Simulation summary

According to r2SCAN on HSE06 geometries, O on C's site next to interstitial O in 4H-SiC in P63mc (4H polytype, charge +1, spin 1/2, on the hexagonal site of C, about Cs symmetry, nucleus: O with 1 C at 1.43 Å and 1 Si at 1.59 Å, part of the defect, 2.39 Å from the atom with the most spin) (remark: this charge is never the stable one; in a test radical the isotropic part was over 25% off the all-electron value) has an isotropic ¹⁷O hyperfine coupling a of -36.5 MHz and an axial ¹⁷O hyperfine coupling b (A∥ = a + 2b) of -3.54 MHz. At the transition-state theory on ωB97M(2)//PBE0-D3(BJ) with Lindemann falloff level, the gas-phase reaction Al(EtCp) → Al(CH3) + cyclo[C(CH2)CHCHCHCH] (remark: the same calculation in ωB97M-V missed its lab check on main-group rates) shows a log10 of the rate constant in s⁻¹ (300 °C, in 100 Pa of N2) of -11.9. At the LAK on r2SCAN geometries level, an In atom (neighbours O at 2.09, 2.11, 2.13, 2.13 and 2.16 Å; nearest metal In at 3.28 Å; 4.83 Å from the defect) at an O vacancy (charge +1; the missing O was bonded to 1 In and 2 Zn; nearest metals In at 1.7 Å, Zn at 2.1 Å, Zn at 2.7 Å, In at 3.6 Å and In at 3.6 Å) in a-InZnO (In:Zn = 5:1) (remark: a learned potential made the glass; this form is never the stable one in HSE06) shows a net s spin on the atom (in its PAW sphere) of 0.003 electrons, a net p spin on the atom (in its PAW sphere) of 0.003 electrons and a net d spin on the atom (in its PAW sphere) of 0.002 electrons. At the ωB97X-D3(BJ) level, gaseous GaFBr (name: bromofluorogallium) shows a harmonic wavenumber (mode 1 of 3 in ascending order) of 132 cm-1, a harmonic wavenumber (mode 2 of 3 in ascending order) of 298 cm-1 and a harmonic wavenumber (mode 3 of 3 in ascending order) of 661 cm-1.